Relaxed structures from a DFT study of the recoil ejection of Mg from the surface of hydroxylated MgO(111), with 13.1 bridging OH per nm²

They can include metastable forms, forms that only their symmetry keeps from distorting, and reference structures, such as a clean host or a free molecule. Many lattices were held, and may come from another functional. Learned potentials proposed many of the starting structures, and made any amorphous part.

A slab (24 H, 36 Mg and 48 O atoms), relaxed in PBEsol with the first 36 atoms held:
108
Lattice="10.2758 0 0 -5.1379 8.8991 0 0 0 22.9" pbc="T T F"
H 0.854 1.482 2
H 5.992 1.482 2
H 3.423 2.966 2
H 8.561 2.966 2
H 0.854 4.449 2
H 5.992 4.449 2
H -1.714 5.932 2
H 3.423 5.932 2
H 0.854 7.415 2
H 5.992 7.415 2
H -1.714 8.898 2
H 3.423 8.898 2
O 0.855 1.48 2.954
O 5.993 1.48 2.954
O 3.424 2.963 2.954
O 8.562 2.963 2.954
O 0.855 4.446 2.954
O 5.993 4.446 2.954
O -1.714 5.929 2.954
O 3.424 5.929 2.954
O 0.855 7.412 2.954
O 5.993 7.412 2.954
O -1.714 8.896 2.954
O 3.424 8.896 2.954
Mg 2.567 1.48 4.017
Mg 7.705 1.48 4.017
Mg -0.002 2.963 4.017
Mg 5.136 2.963 4.017
Mg 2.567 4.446 4.017
Mg 7.705 4.446 4.017
Mg -0.001 5.93 4.017
Mg 5.136 5.93 4.017
Mg -2.57 7.413 4.017
Mg 2.567 7.413 4.017
Mg -0.002 8.896 4.017
Mg 5.136 8.896 4.017
O 4.28 1.48 5.235
O 9.418 1.48 5.235
O 1.711 2.963 5.235
O 6.849 2.963 5.235
O -0.858 4.446 5.235
O 4.28 4.446 5.235
O 1.711 5.93 5.235
O 6.849 5.93 5.235
O -0.858 7.413 5.235
O 4.28 7.413 5.235
O -3.427 8.896 5.235
O 1.711 8.896 5.235
Mg 0.855 1.48 6.447
Mg 5.993 1.48 6.446
Mg 3.424 2.963 6.447
Mg 8.562 2.963 6.447
Mg 0.855 4.446 6.448
Mg 5.993 4.446 6.447
Mg -1.714 5.93 6.447
Mg 3.424 5.93 6.447
Mg 0.855 7.412 6.447
Mg 5.993 7.413 6.447
Mg -1.714 8.896 6.447
Mg 3.424 8.895 6.447
O 2.567 1.48 7.659
O 7.705 1.48 7.659
O -0.002 2.963 7.66
O 5.136 2.963 7.659
O 2.567 4.446 7.66
O 7.705 4.446 7.659
O -0.002 5.93 7.66
O 5.137 5.929 7.66
O -2.57 7.413 7.659
O 2.567 7.412 7.66
O -0.001 8.896 7.658
O 5.136 8.896 7.66
Mg 4.28 1.48 8.875
Mg 9.417 1.48 8.877
Mg 1.711 2.963 8.878
Mg 6.849 2.963 8.876
Mg -0.858 4.446 8.877
Mg 4.281 4.446 8.877
Mg 1.711 5.93 8.878
Mg 6.849 5.93 8.877
Mg -0.858 7.413 8.876
Mg 4.28 7.413 8.878
Mg -3.426 8.896 8.877
Mg 1.711 8.896 8.876
O 0.855 1.48 9.939
O 5.993 1.48 9.939
O 3.425 2.962 9.939
O 8.561 2.963 9.939
O 0.854 4.447 9.939
O 5.993 4.446 9.939
O -1.714 5.93 9.938
O 3.425 5.929 9.939
O 0.855 7.413 9.938
O 5.994 7.412 9.939
O -1.714 8.896 9.938
O 3.423 8.896 9.939
H 3.427 0.001 10.904
H 0.85 1.478 10.904
H 5.988 1.48 10.904
H 3.427 2.958 10.904
H 8.555 2.962 10.904
H 0.852 4.449 10.904
H 5.991 4.442 10.904
H -1.719 5.932 10.903
H 3.428 5.926 10.904
H -4.28 7.413 10.904
H 0.852 7.419 10.904
H 3.413 8.896 10.904

A slab (24 H, 36 Mg and 48 O atoms), relaxed in RPBE with the first 36 atoms held:
108
Lattice="10.2758 0 0 -5.1379 8.8991 0 0 0 22.9" pbc="T T F"
H 0.854 1.482 2
H 5.992 1.482 2
H 3.423 2.966 2
H 8.561 2.966 2
H 0.854 4.449 2
H 5.992 4.449 2
H -1.714 5.932 2
H 3.423 5.932 2
H 0.854 7.415 2
H 5.992 7.415 2
H -1.714 8.898 2
H 3.423 8.898 2
O 0.855 1.48 2.954
O 5.993 1.48 2.954
O 3.424 2.963 2.954
O 8.562 2.963 2.954
O 0.855 4.446 2.954
O 5.993 4.446 2.954
O -1.714 5.929 2.954
O 3.424 5.929 2.954
O 0.855 7.412 2.954
O 5.993 7.412 2.954
O -1.714 8.896 2.954
O 3.424 8.896 2.954
Mg 2.567 1.48 4.017
Mg 7.705 1.48 4.017
Mg -0.002 2.963 4.017
Mg 5.136 2.963 4.017
Mg 2.567 4.446 4.017
Mg 7.705 4.446 4.017
Mg -0.001 5.93 4.017
Mg 5.136 5.93 4.017
Mg -2.57 7.413 4.017
Mg 2.567 7.413 4.017
Mg -0.002 8.896 4.017
Mg 5.136 8.896 4.017
O 4.28 1.48 5.272
O 9.418 1.48 5.273
O 1.711 2.963 5.272
O 6.849 2.963 5.272
O -0.858 4.446 5.273
O 4.28 4.447 5.272
O 1.711 5.93 5.273
O 6.849 5.93 5.273
O -0.858 7.413 5.272
O 4.28 7.413 5.272
O -3.427 8.896 5.273
O 1.711 8.896 5.272
Mg 0.855 1.48 6.519
Mg 5.993 1.48 6.519
Mg 3.424 2.964 6.519
Mg 8.562 2.963 6.519
Mg 0.855 4.447 6.519
Mg 5.993 4.447 6.519
Mg -1.714 5.93 6.519
Mg 3.424 5.93 6.519
Mg 0.855 7.413 6.519
Mg 5.993 7.413 6.519
Mg -1.714 8.896 6.519
Mg 3.424 8.896 6.519
O 2.567 1.48 7.768
O 7.705 1.48 7.767
O -0.002 2.963 7.768
O 5.136 2.964 7.767
O 2.567 4.447 7.768
O 7.705 4.447 7.768
O -0.002 5.93 7.768
O 5.136 5.93 7.768
O -2.571 7.413 7.768
O 2.567 7.413 7.768
O -0.002 8.896 7.767
O 5.136 8.896 7.768
Mg 4.28 1.48 9.019
Mg 9.418 1.48 9.02
Mg 1.711 2.964 9.021
Mg 6.849 2.964 9.019
Mg -0.858 4.446 9.02
Mg 4.28 4.447 9.02
Mg 1.711 5.93 9.02
Mg 6.849 5.93 9.02
Mg -0.858 7.413 9.02
Mg 4.28 7.413 9.02
Mg -3.427 8.896 9.02
Mg 1.711 8.896 9.019
O 0.855 1.48 10.116
O 5.993 1.48 10.115
O 3.425 2.963 10.116
O 8.562 2.963 10.116
O 0.854 4.447 10.117
O 5.992 4.446 10.116
O -1.714 5.93 10.116
O 3.424 5.93 10.116
O 0.855 7.413 10.116
O 5.993 7.413 10.116
O -1.714 8.896 10.116
O 3.423 8.896 10.116
H 3.424 -0.001 11.079
H 0.851 1.479 11.079
H 5.99 1.48 11.078
H 3.423 2.962 11.079
H 8.559 2.964 11.079
H 0.854 4.448 11.08
H 5.992 4.445 11.079
H -1.717 5.931 11.08
H 3.425 5.927 11.079
H 0.853 7.415 11.079
H 5.993 7.414 11.079
H 3.419 8.895 11.079
